{"formula": "Cs₃Ag₃Ta₂S₈", "sg": "C2, No. 5", "xc": "r2SCAN+rVV10", "mean electron effective mass [m_e]": 1.40}
{"formula": "(NH4)3Ta2(NH)3Cl7", "sg": "Cmcm", "xc": "r2SCAN+rVV10", "density [g/cm³]": 2.95}